1. Rh(110)/ZrO2(100)/Rh(110) heterostructure in short circuit with ZrO2 in the P42/nmc phase, 8 cation planes thick, clamped to the polar phase's lattice, pseudocubic indices, fourfold axis in the plane along the polar phase's long axis, fcc Rh strained to fit the film, abrupt single-domain model, at the wider of its two interfaces: r²SCAN+rVV10 (remark: not checked against measurements; the film reconstructed here) interfacial O–Rh contact density (O in the film, Rh in the electrode) 7.5 per nm², minimum d(O–Rh) across the interface (film O, electrode Rh) 1.99 angstrom, average contact length d_avg from oxygen in the film to rhodium in the electrode 2.03 angstrom, interfacial Zr–Rh contact density (Zr in the film, Rh in the electrode) 15.0 per nm², minimum d(Zr–Rh) across the interface (film Zr, electrode Rh) 2.87 angstrom, average contact length d_avg from zirconium in the film to rhodium in the electrode 3.18 angstrom